crystal & case & theory & remark & activation barrier in the forward direction [eV] & barrier height for the reverse reaction [eV] & energy of reaction (final minus initial state) [eV] \\
\hline
vacant O site near the interface of SiO2 on 4H-SiC (0001) and (000-1) & 5.2 Å into the amorphous SiO2 from interface 1, the Si face, (0001), of 4H-SiC against SiO2, total charge 0, reaction: Si-Si + HF → Si-F + H-Si & RPBE & one path at one site in one model; not checked against measurements & 1.58 & 3.17 & -1.58 \\
Si dangling bond (Si₂O back-bonds) near the interface of SiO2 with Si0.75Ge0.25(001) strained to the Si lattice & 0.7 Å into the Si0.75Ge0.25 from interface 2, total charge 0, reaction: Si• + HF → Si-F + H & HISS & one path at one site in one model; the released atom ends up bonded, not free; not checked against measurements & 1.02 & 1.75 & -0.74 \\
SiO2 on Si(110) & Si dangling bond (backed by three Si, a centre of the Pb family) near the interface, 0.9 Å into the Si from interface 1, total charge 0, reaction: Si• + HCl → Si-Cl + H & r2SCAN+rVV10 & one path at one site in one model; the released atom ends up bonded, not free; not checked against measurements & 0.17 & 1.17 & -1.00 \\